DFT results

r²SCAN run on hexagonal Zr₅GaSn₃ in P6₃/mcm, no. 193 (remark: metallic, and in good metals electrons carry most of the heat) finished: Pugh's ratio B/G = 1.53, longitudinal wave velocity = 5.33 km/s, transverse wave speed c_T = 3.15 km/s, Debye velocity = 3.49 km/s, θ_D = 374 K, amorphous limit of the lattice thermal conductivity = 0.84 W/(m K)
r²SCAN run on tetragonal EuNi₂As₂ in I4/mmm, no. 139 (remark: metallic, and in good metals electrons carry most of the heat) finished: Pugh's ratio B/G = 1.80, longitudinal wave velocity = 4.28 km/s, transverse wave speed c_T = 2.42 km/s, Debye velocity = 2.69 km/s, θ_D = 313 K, amorphous limit of the lattice thermal conductivity = 0.77 W/(m K)
r2SCAN+rVV10 run on tetragonal La₄Mn₃Sb₈ in I4̄2m, no. 121 (remark: metallic, and in good metals electrons carry most of the heat) finished: Pugh's ratio B/G = 1.66, longitudinal wave velocity = 3.96 km/s, transverse wave speed c_T = 2.29 km/s, Debye velocity = 2.54 km/s, θ_D = 249 K, amorphous limit of the lattice thermal conductivity = 0.52 W/(m K)
r²SCAN run on monoclinic LaZrTa₃O₁₁ in C2, no. 5 finished: Pugh's ratio B/G = 2.69, longitudinal wave velocity = 5.94 km/s, transverse wave speed c_T = 2.96 km/s, Debye velocity = 3.32 km/s, θ_D = 417 K, amorphous limit of the lattice thermal conductivity = 1.2 W/(m K)
r²SCAN run on orthorhombic La₃YNi₄ in Pmm2, no. 25 (remark: metallic, and in good metals electrons carry most of the heat) finished: Pugh's ratio B/G = 3.71, longitudinal wave velocity = 3.40 km/s, transverse wave speed c_T = 1.51 km/s, Debye velocity = 1.71 km/s, θ_D = 181 K, amorphous limit of the lattice thermal conductivity = 0.45 W/(m K)
r²SCAN run on BaLaInO4 in P21/c finished: Pugh's ratio B/G = 2.35, longitudinal wave velocity = 5.09 km/s, transverse wave speed c_T = 2.65 km/s, Debye velocity = 2.97 km/s, θ_D = 349 K, amorphous limit of the lattice thermal conductivity = 0.90 W/(m K)
r²SCAN run on cubic Sr₄Sb₆O₁₉ in I23, no. 197 finished: Pugh's ratio B/G = 1.88, longitudinal wave velocity = 5.37 km/s, transverse wave speed c_T = 2.99 km/s, Debye velocity = 3.33 km/s, θ_D = 410 K, amorphous limit of the lattice thermal conductivity = 1.1 W/(m K)
r²SCAN run on rhombohedral TlTcF₆ in R3̄m, no. 166 finished: Pugh's ratio B/G = 3.55, longitudinal wave velocity = 2.27 km/s, transverse wave speed c_T = 1.03 km/s, Debye velocity = 1.16 km/s, θ_D = 137 K, amorphous limit of the lattice thermal conductivity = 0.38 W/(m K)